Calculated properties

| crystal | symmetry | case | method | e²qQ/h for ⁶⁹Ga [MHz] | atomic spin population (Voronoi partitioning) [electrons] |
|---|---|---|---|---|---|
| wurtzite GaN | P63mc | P on N's site next to a vacancy of N, charge 0, spin 1/2, about Cs symmetry, nucleus: Ga with 4 N at 1.93 to 1.94 Å, 6.19 Å from the atom with the most spin | r2SCAN on HSE06 geometries | 3.39 | 0.011 |